Simulation summary

formula	case	theory	largest N-Zr-N angle [degrees]
gaseous ZrCp(NH2)3	name: triamido(cyclopentadienyl)zirconium	ωB97X-D3(BJ)	113
gaseous ZrCl(NH2)3⁺	doublet, cation of: triamidochlorozirconium	ωB97X-D3(BJ)	114